Wadsley–Roth Nb9O25P in I-4, no. 82 by r²SCAN (remark: signs depend on the cell's orientation) → second-harmonic coefficient (d31) -0.65 pm/V, second-harmonic coefficient (d14) 0.59 pm/V
tetragonal GeHg2P4Si in I-4, no. 82 by r²SCAN (remark: signs depend on the cell's orientation) → second-harmonic coefficient (d14) 186 pm/V, second-harmonic coefficient (d31) -19.7 pm/V
Lu4Zr3O12 in P1 by r²SCAN (remark: signs depend on the cell's orientation) → second-harmonic coefficient (d32) -0.25 pm/V, second-harmonic coefficient (d14) 0.21 pm/V, second-harmonic coefficient (d23) 0.15 pm/V, second-harmonic coefficient (d13) 0.02 pm/V
monoclinic LiMoO4Rb in Cc, no. 9 by r²SCAN (remark: signs depend on the cell's orientation) → second-harmonic coefficient (d33) -1.45 pm/V, second-harmonic coefficient (d12) -1.08 pm/V, second-harmonic coefficient (d13) 0.90 pm/V, second-harmonic coefficient (d31) 0.76 pm/V, second-harmonic coefficient (d32) 0.52 pm/V, second-harmonic coefficient (d11) 0.27 pm/V
hexagonal Ca3GaNa3P4 in P6_3mc, no. 186 by r²SCAN (remark: signs depend on the cell's orientation) → second-harmonic coefficient (d33) 24.1 pm/V, second-harmonic coefficient (d31) -14.8 pm/V
triclinic AlGaSe3TeZn in P1, no. 1 by r²SCAN (remark: signs depend on the cell's orientation) → second-harmonic coefficient (d22) 1.33 pm/V, second-harmonic coefficient (d16) -1.07 pm/V, second-harmonic coefficient (d33) 0.97 pm/V, second-harmonic coefficient (d12) -0.04 pm/V
BaP10 in Cmc21 by r²SCAN (remark: signs depend on the cell's orientation) → second-harmonic coefficient (d33) 29.6 pm/V, second-harmonic coefficient (d32) -11.5 pm/V, second-harmonic coefficient (d31) 8.75 pm/V
cubic GeHf3O8 in P-43m, no. 215 by r²SCAN (remark: signs depend on the cell's orientation) → second-harmonic coefficient (d14) -2.78 pm/V
cubic CuS8Sc5 in F-43m, no. 216 by r²SCAN (remark: signs depend on the cell's orientation) → second-harmonic coefficient (d14) 42.9 pm/V
hexagonal B5Ca3La3O15 in P6_3mc, no. 186 by r²SCAN (remark: signs depend on the cell's orientation) → second-harmonic coefficient (d33) 1.64 pm/V, second-harmonic coefficient (d31) -0.38 pm/V
cubic ordered CdTe0.875Se0.125 in F-43m, no. 216 by r²SCAN (remark: signs depend on the cell's orientation) → second-harmonic coefficient (d14) -65.4 pm/V
monoclinic B6Ba3H2O13 in Pc, no. 7 by r²SCAN (remark: signs depend on the cell's orientation) → second-harmonic coefficient (d11) -0.58 pm/V, second-harmonic coefficient (d33) 0.43 pm/V, second-harmonic coefficient (d13) 0.37 pm/V, second-harmonic coefficient (d31) 0.20 pm/V, second-harmonic coefficient (d12) -0.19 pm/V, second-harmonic coefficient (d32) -0.09 pm/V